Formula; Space group; Case; Method; Remark; Result
a-SiO2 with 4.1 surface OH sites per nm²; -; "band of the C-C stretch of CH3 bonded to C (mixed with the C-C stretch of CH2 bonded to C and Si; one mode per cell) at the reacting site after the step O-H* + Si(nPr)(OMe)3 → O-Si(nPr)(OMe)2* + MeOH, A_cell = 1.5 nm²"; rev-vdW-DF2; "such values missed their lab check in r2SCAN+rVV10; one small patch, and a learned potential made the glass; the product may have lower forms"; ω_harm 1023 cm^-1
aluminum nitride; -; interstitial hydrogen adjacent to titanium substituting for aluminum, charge -1, Cs symmetry, local vibrational mode: the 2nd highest of 3; HSE06 at r2SCAN's lattice; -; harmonic vibrational wavenumber 1543 cm^-1
a-HfO2 with 6.7 surface OH sites per nm²; -; "band of the bend of OH bonded to two Hf (the 2nd highest in wavenumber of 4 such; one mode per cell) at the reacting site after the step O-H* + MoO2Cl2 → O-MoO2Cl* + HCl, A_cell = 1.2 nm²"; DFT-PBEsol; "such values missed their lab check in r2SCAN+rVV10; one small patch, and a learned potential made the glass; the product may have lower forms"; ω_harm 788 cm^-1
β-Si3N4(0001) with 6.0 NH2/nm² and 6.0 NH/nm²; -; band of the Hf-N stretch of NH2 bonded to Hf (one mode per cell) at the reacting site after the step N-Hf(NH2)(NMe2)2* + NH3 → N-Hf(NH2)2(NMe2)* + HNMe2 (earlier: Hf(NMe2)4 binds at N-H and loses NMe2 as HNMe2, then NH3 replaces the grafted group's NMe2 with NH2, releasing HNMe2), A_cell = 1.5 nm²; rev-vdW-DF2; "such values missed their lab check in r2SCAN+rVV10; the product may have lower forms; less sure, as it couples to atoms that were held"; ω_harm 495 cm^-1
tungstenite (tungsten disulfide); P6_3/mmc; nitrogen substituting for sulfur adjacent to nitrogen substituting for sulfur, 2H polytype, at the measured lattice, charge 0, Cs symmetry, local vibrational mode: the 3rd highest of 8, shared by the defect's N and N; DFT-PBEsol; -; harmonic vibrational wavenumber 598 cm^-1
hydroxylated α-Al2O3(0001) surface with 15.3 bridging OH groups per nm²; -; "band of the bend of CH bonded to two C and Ru (mixed with the skeletal bend at CH bonded to two C and Ru; the 5th highest in wavenumber of 7 such; 3 modes per cell) at the reacting site after the step Ru(chd)(CO)3 → Ru(chd)(CO)2* + CO (chd = 1,3-cyclohexadiene), A_cell = 1.4 nm²"; rev-vdW-DF2; "such values missed their lab check in r2SCAN+rVV10; the product may have lower forms"; mean harmonic wavenumber weighted by IR intensity 987 cm^-1
silicon (001) (clean, 2x1 reconstruction); -; "band of the rock of CH3 bonded to Ge (mixed with the scissor of GeH2 bonded to C and Si; the higher in wavenumber of 2 such; one mode per cell) at the reacting site after the step GeH3CH3(g) → GeH2CH3* + H* (at the two atoms of one dimer (bare Si and bare Si)), A_cell = 2.4 nm²"; rev-vdW-DF2; the product may have lower forms; ω_harm 845 cm^-1
indium phosphide; -; interstitial hydrogen adjacent to oxygen substituting for phosphorus, charge +2, Cs symmetry, local vibrational mode: the 3rd highest of 5, a bend or wag of H across its bond to O; DFT-r2SCAN; the structure may be metastable in r2SCAN; "harmonic vibrational wavenumber 617 cm^-1; harmonic wavenumber for a supercell of 64 lattice sites with single-k-point sampling 619 cm^-1; harmonic wavenumber with deuterium substituted for the hydrogen atom of the defect 450 cm^-1; harmonic LVM frequency with the defect's ¹⁶O replaced by ¹⁸O 615 cm^-1"
wurtzite ZnO; P63mc; N on O's site next to S on O's site, charge -1, C1 symmetry, local vibrational mode: the 3rd highest of 4; HSE06 at r2SCAN's lattice; its lab check passed, but had no case like this; harmonic vibrational wavenumber 642 cm^-1
Si0.5Ge0.5(100) surface with OH on the dimer Si and H on the dimer Ge, in a zigzag pattern along each row; -; "band of the bend of GeH bonded to Ge and two Si (the higher in wavenumber of 2 such; one mode per cell) at the reacting site after the step O-H* + MoO2Cl2 → O-MoO2Cl* + HCl, A_cell = 1.2 nm²"; rev-vdW-DF2; "one random arrangement of the alloy; the product may have lower forms"; ω_harm 558 cm^-1
θ_O = 0.5 ML on Mo(110), threefold hollow sites, (2×1); -; band of the symmetric C-H stretch of CH3 bonded to N (one mode per cell) at the reacting site after the step SiMe3(NMe2) → SiMe3* + NMe2*, A_cell = 1.1 nm²; rev-vdW-DF2; "such values missed their lab check in r2SCAN+rVV10; the product may have lower forms"; ω_harm 2897 cm^-1
clean Ru(0001) surface; -; "band of the rock of CH3 bonded to N (mixed with the Hf-N stretch of N bonded to two C and Hf; skeletal bend at N bonded to two C and two Ru; the 4th highest in wavenumber of 4 such; 2 modes per cell) at the reacting site after the step Hf(NMe2)4 → Hf(NMe2)3* + NMe2*, A_cell = 1.0 nm²"; rev-vdW-DF2; "such values missed their lab check in r2SCAN+rVV10; the product may have lower forms"; mean harmonic wavenumber weighted by IR intensity 505 cm^-1